Simulation summary

InBi (P63/m) / r2SCAN+rVV10 / interband ε2 (0.5 eV): 142 / interband ε2 (0.75 eV): 89 / interband ε2 (1 eV): 64 / interband ε2 (1.25 eV): 64 / interband ε2 (1.5 eV): 44 / interband ε2 (2 eV): 30
Sr2Pt3GaAl4 (P-4m2) / DFT (r2SCAN) / interband ε2 (0.5 eV): 63 / interband ε2 (0.75 eV): 40 / interband ε2 (1 eV): 34 / interband ε2 (1.25 eV): 28 / interband ε2 (1.5 eV): 22 / interband ε2 (2 eV): 19
Ca2Zn3Ge (Fmmm) / DFT (r2SCAN) / interband ε2 (3 eV): 9.5 / interband ε2 (5 eV): 5.4
Y2C2Te (C2/c) / DFT (r2SCAN) / interband ε2 (0.5 eV): 27 / interband ε2 (0.75 eV): 37 / interband ε2 (1 eV): 24 / interband ε2 (1.25 eV): 10 / interband ε2 (1.5 eV): 7.1 / interband ε2 (2 eV): 4.3
Sc2TiRu3 (P4/mmm) / DFT (r2SCAN) / interband ε2 (0.5 eV): 35 / interband ε2 (0.75 eV): 15 / interband ε2 (1 eV): 5.5 / interband ε2 (1.25 eV): 3.8 / interband ε2 (1.5 eV): 7.8 / interband ε2 (2 eV): 20
Sc4Rh2In5 (P2/m) / DFT (r2SCAN) / interband ε2 (0.5 eV): 124 / interband ε2 (0.75 eV): 52 / interband ε2 (1 eV): 31 / interband ε2 (1.25 eV): 24 / interband ε2 (1.5 eV): 23 / interband ε2 (2 eV): 15
Cu5Ge (R32) / DFT (r2SCAN) / interband ε2 (0.5 eV): 103 / interband ε2 (0.75 eV): 93 / interband ε2 (1 eV): 51 / interband ε2 (1.25 eV): 34 / interband ε2 (1.5 eV): 22 / interband ε2 (2 eV): 12
Sc6Ga5Al (Immm) / DFT (r2SCAN) / interband ε2 (3 eV): 16 / interband ε2 (5 eV): 8.1